{"compound": "LaIrNi2", "space_group": "R3m", "system": "Fe substituting for Ir, 1 in 8", "method": "DFT (r2SCAN)", "density of states within about 0.4 eV of the Fermi energy [states/eV per atom]": 0.725, "spin polarization P close to the Fermi level [%]": -3.24, "net μ_spin per cell [Bohr magnetons]": 3.587, "highest spin moment of any atom [Bohr magnetons]": 2.882}
{"compound": "L1₁-ordered CuPt", "method": "DFT (r2SCAN)", "density of states within about 0.4 eV of the Fermi energy [states/eV per atom]": 0.493}
{"compound": "Cr23C6-type Fe23B6", "space_group": "Fm-3m", "system": "O substituting for B, 1 in 6", "method": "DFT-PBEsol", "remark": "doubtful", "density of states within about 0.4 eV of the Fermi energy [states/eV per atom]": 0.837}
{"compound": "ZrTi6Sb6", "space_group": "P6/mmm", "method": "DFT (r2SCAN)", "density of states within about 0.4 eV of the Fermi energy [states/eV per atom]": 0.522}
{"compound": "Zn4PtRhLa2", "space_group": "Amm2", "system": "neutral vacancy on the lanthanum sublattice (13-fold site), 32-atom cell", "method": "hybrid DFT (HSE06)", "density of states within about 0.4 eV of the Fermi energy [states/eV per atom]": 0.397}
{"compound": "Mo4W2C5Si", "space_group": "P3m1", "method": "r2SCAN+SOC", "density of states within about 0.4 eV of the Fermi energy [states/eV per atom]": 0.321}
{"compound": "Ti3Ir2Ge3", "space_group": "P-62m", "system": "Si substituting for Ge, 1 in 9", "method": "DFT-PBEsol", "density of states within about 0.4 eV of the Fermi energy [states/eV per atom]": 0.610}
{"compound": "rock-salt ZrN", "space_group": "Fm-3m", "system": "Ru substituting for Zr, 6.25% Ru", "method": "rev-vdW-DF2", "density of states within about 0.4 eV of the Fermi energy [states/eV per atom]": 0.384}
{"compound": "Rh2Mg2Si", "space_group": "P4/mbm", "system": "neutral interstitial carbon, 40-atom cell", "method": "hybrid DFT (HSE06)", "density of states within about 0.4 eV of the Fermi energy [states/eV per atom]": 0.230}
{"compound": "Pt5SSe4Te5", "space_group": "P3m1", "method": "HSE06+D3(BJ)", "density of states within about 0.4 eV of the Fermi energy [states/eV per atom]": 0.283}
{"compound": "Cu5Pt2Rh", "space_group": "I4/mmm", "system": "neutral copper antisite on the platinum site, 32-atom cell", "method": "GAM", "density of states within about 0.4 eV of the Fermi energy [states/eV per atom]": 0.776}
{"compound": "Ni4CeB", "space_group": "P6/mmm", "system": "neutral vacancy on the nickel sublattice (6-fold site), 36-atom cell", "method": "DFT-PBEsol", "density of states within about 0.4 eV of the Fermi energy [states/eV per atom]": 1.405}